[AM05] ScRhZn3Cd in R3m (remark: doubtful: the cell and its end members may not have kept one structure): enthalpy of mixing ΔH_mix from the F-43m end members ScRhZn₄ and ScRhCd₄ = 40.21 meV/atom
[WC] Cd₂Zn₂RhSc in No. 44 (remark: doubtful: it includes the strain energy of another functional's geometry): enthalpy of mixing ΔH_mix from the F-43m end members ScRhZn₄ and ScRhCd₄ = 47.05 meV/atom